PBE0 gives La8As4Sb3P (I4/mmm) (+1.5% uniaxial deformation along [001]) a calculated smallest direct gap of 0.484 eV. r2SCAN predicts that YScO3 (Pnma) (-2% uniaxial strain along [001]) has a calculated smallest direct gap of 5.157 eV. M06-SX predicts that ZnSnAsP (I212121) (+3.6% uniaxial strain along [100]) has a calculated smallest direct gap of 1.150 eV. BLYP predicts that a sheet of CdCl2 has a calculated smallest direct gap of 3.574 eV. SCAN predicts that CTe2 (Pbcn) (under an applied pressure of 2 GPa) has a calculated smallest direct gap of 0.462 eV. SOGGA11-X predicts that Bi2AlS4I (C2/m) ((001) biaxial strain, ε = +2%) has a calculated smallest direct gap of 3.917 eV and a median energy of the optical transitions of 6.484 eV. DD-RSH-CAM predicts that AgH4WNS4 (I-4) has a calculated smallest direct gap of 3.399 eV and a median energy of the optical transitions of 6.739 eV. HSE06 gives Li3BiO4 (I-42m) a calculated smallest direct gap of 3.122 eV and a hole mass (harmonic mean over directions) of 1.192 m_e. PBEsol gives CsMg4SbAs2 (P4/mmm) ((100) in-plane biaxial strain of +2%, no out-of-plane cell relaxation) a calculated smallest direct gap of 0.879 eV. HSE06 predicts that Sr2PbH8 (C2/m) (fixed Sr2SnH8 cell) has a calculated smallest direct gap of 2.538 eV. In experiments on unstrained SrTa2O6 (orthorhombic, Pnma), the band gap is 4.4 eV. HSE06 predicts that SrTa2O6 (C2/m) ((100) biaxial strain, ε = +1%) has a calculated smallest direct gap of 5.704 eV, a hole mass (harmonic mean over directions) of 1.262 m_e, an energy relative to the unstrained cell of 1.640 meV/atom and a mean in-plane stress, positive in tension of 1.966 GPa. DD-r²SCANH gives Mg2Ta2O7 (C2/m) a calculated smallest direct gap of 6.991 eV and a median energy of the optical transitions of 11.98 eV. PBEsol+D3 gives NaBi2S3F (P21/m) a calculated smallest direct gap of 1.232 eV. HSE06 gives Ga4As3Bi (P-43m) a calculated smallest direct gap of 0.317 eV. r²SCAN0 predicts that Zr3TiS8 (R-3m) (under an applied pressure of 4 GPa) has a calculated smallest direct gap of 1.650 eV. PBEsol+D3(BJ) gives GePBr (P63mc) (at 1 GPa) (remark: doubtful: the gap is so narrow that the bands may be crossed or inverted) a calculated smallest direct gap of 0.847 eV. Experiment gives unstrained CdSiP2 (chalcopyrite, I-42d) a smallest direct gap of 2.75 eV (300 K, A, B, C transitions unresolved, electroreflectance). RS-DDH gives CdSiP2 (I-42d) (+0.75% biaxial strain in the (001) plane) a calculated smallest direct gap of 1.869 eV. vdW-DF-cx predicts that W4SeTe7 (Pm) has a calculated smallest direct gap of 0.879 eV. MN12-SX predicts that Al2SeSCl2 (Pm) (-1.2% uniaxial deformation along [010]) has a calculated smallest direct gap of 4.902 eV and a median energy of the optical transitions of 8.844 eV. As measured, AgInTe2 (I-42d) at ambient pressure has a smallest direct gap of 1.12 eV (300 K, absorption). HSE06 predicts that chalcopyrite AgInTe2 (under an applied pressure of 1 GPa) has a calculated smallest direct gap of 1.040 eV. PBEsol predicts that LiH3N3C3O3Cl (R3m) has a calculated smallest direct gap of 4.745 eV. LDA predicts that orthorhombic CsPbBr3 (Pnma) has a calculated smallest direct gap of 2.786 eV. HSE06 gives Zr2Pd2InP (I-42d) ((100) in-plane biaxial strain of +2.25%, no out-of-plane cell relaxation) a calculated smallest direct gap of 0.631 eV and a median energy of the optical transitions of 2.686 eV. When Ar (Fm-3m) is measured, the band gap is 13.85 eV (solid, exciton series limit, solidified gas, electron energy loss). rVV10 predicts that fcc Ar (Fm-3m) has a calculated smallest direct gap of 8.323 eV. DD-PBE0 gives cubic ScPb2TaO6 (Fm-3m) a calculated smallest direct gap of 3.884 eV. DD-r²SCANH predicts that Ba3Bi2 (R-3c) has a calculated smallest direct gap of 1.562 eV. HSE06 gives Au2HgSiSeTe3 (P1) (fixed Ag2HgSiSeTe3 cell) a calculated smallest direct gap of 0.668 eV. PBE0 predicts that Zn6S3SeTe2 (Cm) has a calculated smallest direct gap of 2.295 eV. As measured, unstrained MgTiO3 (geikielite, R-3) has a band gap of 3.7 eV. PBEsol+U gives LiNbO3-type MgTiO3 (R3c) (+0.75% uniaxial strain along [1-100]) a calculated smallest direct gap of 3.988 eV. HSE06 gives LaBiIn2O6 (Pmn21) (+1% biaxial strain in the (010) plane) a calculated smallest direct gap of 4.065 eV and a median energy of the optical transitions of 7.829 eV. vdW-DF2 predicts that Ca2TeF2 (P-3m1) ((11-20) in-plane biaxial strain of -1.5%, no out-of-plane cell relaxation) has a calculated smallest direct gap of 1.411 eV. r²SCAN+rVV10 gives Be2Mg3Se2Te3 (R3m) (+2% biaxial strain in the (0001) plane) a calculated smallest direct gap of 1.980 eV.